When CaSnO3 [Cmcm] is calculated with DFT (r2SCAN), the energy relative to the R-3 structure is 17.75 meV/atom.

When cadmium metastannate (CdSnO$_3$) [R3c, No. 161] is calculated with hybrid DFT (HSE06) (remark: doubtful: it includes the strain energy of another functional's geometry), the energy relative to the R-3 structure is 25.51 meV/atom.

When zinc metagermanate (ZnGeO$_3$) [Amm2, No. 38] is calculated with DFT (PBEsol), the energy relative to the R-3 structure is 83.24 meV/atom.

We ran DFT (r2SCAN) on potassium hexafluorotantalate(V) (KTaF$_6$) [Fm-3m, No. 225] and found that its energy relative to the R-3 structure is 0.00 meV/atom.

We ran DFT (LDA) on magnesium metagermanate (MgGeO$_3$) [Pmma, No. 51] (remark: doubtful: it includes the strain energy of another functional's geometry) and found that its energy relative to the R-3 structure is 163.6 meV/atom.

When NbLaSr$_2$O$_6$ [I4/m, No. 87] is calculated with DFT (PBEsol), the energy relative to the R-3 structure is 28.16 meV/atom.